First-principles data

* a-InGaZnO4 functionalized with OH at 6.9 groups/nm², surface Ga atom (bonded to 4 O, and to N of the adsorbate; 2.6 Å below the adsorbate-free surface's top heavy atom) beside intact adsorbed N2H4, adsorbate coverage of 0.86 per nm²: PBEsol ΔSCF on r2SCAN+rVV10 geometries (remark: its lab check passed, but had no case like this; one small patch, and a learned potential made the glass; the surface is metastable, as it has a lower form; its calibration, in a metal, may not carry over) Ga 2p3/2 XPS binding energy referred to the vacuum level of the surface before adsorption and calibrated to a single measured peak 1121.77 eV